DFT results

Q: What does DFT-LDA give for Ga-doped wurtzite AlN with Ga on 50% of cation sites (fully relaxed, single Al₂₄Ga₂₄N₄₈ SQS) (remark: the same calculation in r2SCAN+rVV10 missed its lab check)?
A: The ε_∞,⊥ is 5.00 and the electronic dielectric constant along [0001] is 5.18.

Task: estimate the r²SCAN result for calcium- and hafnium-codoped wurtzite AlN, with 16.7% and 16.7% of cation sites occupied, respectively ((0001) film, in-plane biaxial strain +3%, a single quasi-random Al₃₂Ca₈Hf₈N₄₈ configuration) (remark: the same calculation in r2SCAN+rVV10 missed its lab check).
Answer: ε_∞,⊥ 4.97 and electronic dielectric constant along [0001] 5.16

Task: estimate the DFT-LDA result for zinc- and silicon-codoped wurtzite AlN, with 8.33% and 8.33% of cation sites occupied, respectively ((0001) film, in-plane biaxial strain +2%, a single quasi-random Al₄₀Zn₄Si₄N₄₈ configuration) (remark: the same calculation in r2SCAN+rVV10 missed its lab check).
Answer: ε_∞,⊥ 4.66 and electronic dielectric constant along [0001] 4.87

Q: What does GGA-PBEsol give for wurtzite-structure Zn₀.₆₇Mg₀.₃₃O with 4.17% cation-site occupancy by zirconium and 4.17% charge-compensating metal-site vacancies (fully relaxed, single Zn₂₈Mg₁₆Zr₂O₄₈ SQS) (remark: the same calculation in r2SCAN+rVV10 missed its lab check)?
A: The ε_∞,⊥ is 3.97 and the electronic dielectric constant along [0001] is 4.10.

Task: estimate the r²SCAN result for Ca-doped wurtzite Zn₀.₆₇Mg₀.₃₃O with Ca on 4.17% of cation sites (fully relaxed, single Zn₃₀Mg₁₆Ca₂O₄₈ SQS) (remark: the same calculation in r2SCAN+rVV10 missed its lab check).
Answer: ε_∞,⊥ 3.59 and electronic dielectric constant along [0001] 3.66

Task: estimate the r²SCAN+rVV10 result for magnesium- and silicon-codoped wurtzite Al₀.₇₅Sc₀.₂₅N, with 4.17% and 4.17% of cation sites occupied, respectively (fully relaxed, single Al₃₂Sc₁₂Si₂Mg₂N₄₈ SQS) (remark: this method missed its lab check).
Answer: ε_∞,⊥ 4.80 and electronic dielectric constant along [0001] 5.02

Task: estimate the HSE result for wurtzite Ga0.75Sc0.25N with B on 16.7% of the cation sites (stress-free, one quasi-random Ga28Sc12B8N48 cell) (remark: the same calculation in r2SCAN+rVV10 missed its lab check).
Answer: ε_∞,⊥ 5.45 and electronic dielectric constant along [0001] 5.57

Task: estimate the r²SCAN+rVV10 result for wurtzite-structure Al₀.₇₅Sc₀.₂₅N with 6.25% cation-site occupancy by hafnium and 2.08% charge-compensating metal-site vacancies ((0001) film, in-plane biaxial strain +1%, a single quasi-random Al₃₂Sc₁₂Hf₃N₄₈ configuration) (remark: this method missed its lab check).
Answer: ε_∞,⊥ 5.00 and electronic dielectric constant along [0001] 5.32

Task: estimate the HSE result for wurtzite Al0.75Sc0.25N with Mg on 12.5% of the cation sites and compensating vacancies on 4.17% of the N sites (stress-free, one quasi-random Al30Sc12Mg6N46 cell) (remark: the same calculation in r2SCAN+rVV10 missed its lab check).
Answer: ε_∞,⊥ 4.65 and electronic dielectric constant along [0001] 4.87

Task: estimate the GGA-PBEsol result for wurtzite Al₀.₇₅Sc₀.₂₅N co-doped with Be on 4.17% of cation sites and O on 4.17% of anion sites (fully relaxed, single Al₃₄Sc₁₂Be₂N₄₆O₂ SQS) (remark: the same calculation in r2SCAN+rVV10 missed its lab check).
Answer: ε_∞,⊥ 5.11 and electronic dielectric constant along [0001] 5.41

Task: estimate the r²SCAN result for sodium- and gallium-codoped wurtzite ZnO, with 8.33% and 8.33% of cation sites occupied, respectively (fully relaxed, single Zn₄₀Na₄Ga₄O₄₈ SQS) (remark: the same calculation in r2SCAN+rVV10 missed its lab check).
Answer: ε_∞,⊥ 4.18 and electronic dielectric constant along [0001] 4.22

Task: estimate the r²SCAN result for zinc- and silicon-codoped wurtzite AlN, with 16.7% and 16.7% of cation sites occupied, respectively ((0001) film, in-plane biaxial strain -2%, a single quasi-random Al₃₂Zn₈Si₈N₄₈ configuration) (remark: the same calculation in r2SCAN+rVV10 missed its lab check).
Answer: ε_∞,⊥ 4.41 and electronic dielectric constant along [0001] 4.66

Q: What does r²SCAN give for oxygen-doped wurtzite Al₀.₇₅Sc₀.₂₅N (12.5% of the anion sites) with 4.17% compensating cation vacancies (fully relaxed, single Al₃₄Sc₁₂N₄₂O₆ SQS) (remark: the same calculation in r2SCAN+rVV10 missed its lab check)?
A: The ε_∞,⊥ is 4.53 and the electronic dielectric constant along [0001] is 4.67.

Q: What does HSE give for Gd-doped wurtzite Al₀.₆₇Sc₀.₃₃N with Gd on 2.08% of cation sites (fully relaxed, single Al₃₁Sc₁₆GdN₄₈ SQS) (remark: the same calculation in r2SCAN+rVV10 missed its lab check)?
A: The ε_∞,⊥ is 4.81 and the electronic dielectric constant along [0001] is 5.01.

Q: What does DFT-LDA give for calcium- and tantalum-codoped wurtzite GaN, with 4.17% and 2.08% of cation sites occupied, respectively (fully relaxed, single Ga₄₅Ca₂TaN₄₈ SQS) (remark: the same calculation in r2SCAN+rVV10 missed its lab check)?
A: The ε_∞,⊥ is 5.82 and the electronic dielectric constant along [0001] is 6.01.

Task: estimate the GGA-PBEsol result for wurtzite GaN with 41.7% Sc on the cation sublattice, the Sc atoms occupying only every other basal plane (Ga₂₈Sc₂₀N₄₈ supercell, cell shape and volume relaxed to zero stress) (remark: the same calculation in r2SCAN+rVV10 missed its lab check).
Answer: ε_∞,⊥ 6.52 and electronic dielectric constant along [0001] 6.45